Computed values

ZnY₂Ge₃ in P6̄m2, #187 by DFT-LDA (remark: doubtful: it includes the strain energy of another functional's geometry) -> E_form -0.67 eV atom⁻¹
Fr2CsCuF6 in Fm-3m by DFT (PBEsol) -> lowest zone-center optical phonon frequency (negative if imaginary) 13.64 1/cm
Pb₂SrBaO₆ in Imm2, #44 by r2SCAN meta-GGA -> calculated energy band gap 0.49 eV
CdBeO₂ in Pmn2₁, #31 by GW (G0W0@PBE) -> calculated minimum direct band gap 2.571 eV
InMnSi in Pmmm, #47 by r2SCAN meta-GGA -> volume 18.4 A^3/atom
LaAgZnGa2 in I-4m2 by optB88-vdW -> calculated energy band gap 0.00 eV
TiMgF₆ in Fm3̄m, #225, on the lattice of MgZrF6 by MGGAC -> calculated minimum direct band gap 5.190 eV
W₂C in P3̄1m, #162 by LAK -> calculated energy band gap 0.00 eV [lab value: W2C (orthorhombic, Pbcn): band gap 0 eV (metallic, no gap)]